DFT results

According to r2SCAN+rVV10 with HSE06 band edges, the Fm-3m CeO2 (111)/P6_3/mmc InGaO3 (0001) heterojunction has a valence band offset ΔE_v (positive if lower in InGaO3) of 0.33 eV and a conduction band offset ΔE_c (positive if lower in InGaO3) of 0.51 eV.